{"formula": "Ca2ZnP2", "sg": "Cmc2_1", "xc": "the RPA on a reaction (on r²SCAN's orbitals)", "energy required to release solid zinc in the random-phase approximation [eV per Zn atom]": 0.68}